First-principles data

Mn2Te3O8 (space group C2/c) | r2SCAN+U | ΔE to next VB (same spin) 0.00 eV
triclinic Sr₂CoTeO₆ (space group P-1) | r2SCAN+U | ΔE to next VB (same spin) 0.04 eV
orthorhombic Li₂ReCl₆ (space group Pnnm) | DFT-r2SCAN | ΔE to next VB (same spin) 0.00 eV
monoclinic Tl₃BiPu₂Se₆ (space group C2/m) | r2SCAN+rVV10 | ΔE to next VB (same spin) 0.01 eV
monoclinic Li₄NiRuO₆ (space group C2) | r2SCAN+U | ΔE to next VB (same spin) 0.09 eV
monoclinic NaLi₆IrO₆ (space group C2/m) | DFT-r2SCAN | ΔE to next VB (same spin) 0.27 eV
trigonal Ra₂MnF₆ (space group P-3m1) | r2SCAN+U | ΔE to next VB (same spin) 0.00 eV
Ba3CrTi2O9 (space group C2/m) | r2SCAN+U | ΔE to next VB (same spin) 0.00 eV
orthorhombic Cs₂UBr₂F₄ (space group Immm) | r2SCAN+U | ΔE to next VB (same spin) 0.10 eV | energy distance to the opposite-spin VBM 1.84 eV
rhombohedral Na₂GaPuBr₆ (space group R3) | r2SCAN+rVV10 | ΔE to next VB (same spin) 0.12 eV | energy distance to the opposite-spin VBM 0.64 eV
rhombohedral Sc₇Cl₁₂ (space group R3) | DFT-r2SCAN | ΔE to next VB (same spin) 0.25 eV
monoclinic CaNiP₂O₇ (space group P2₁/c) | r2SCAN+U | ΔE to next VB (same spin) 0.05 eV